DFT results

Crystal  System  Theory  Remark  log₁₀(r(oxidised Mo)/r(HfO₂)), T = 250 °C  log₁₀(r(oxidised Mo)/r(HfO₂)), T = 400 °C  log₁₀(r(oxidised Mo)/r(HfO₂)), T = 550 °C
native molybdenum oxide, modeled as amorphous MoO₃ with 4.1 OH groups per nm², compared with amorphous HfO₂ with 6.7 OH groups per nm²  initial uptake of MoO2Cl2 after the inhibitor butylphosphonic acid (100 Pa; a full layer wherever it stays), precursor supplied at 10 Pa  transition-state theory on ωB97M-V//r²SCAN+rVV10 (no better than guessing on published processes)  r2SCAN+rVV10 missed its lab check on sticking probabilities; first steps on ideal surfaces, not a film's selectivity; one patch of a glass that a learned potential made; this approach missed its lab check on selectivity; uptake on HfO2 is rough; uptake on oxidised Mo is rough  1.0  0.7  0.5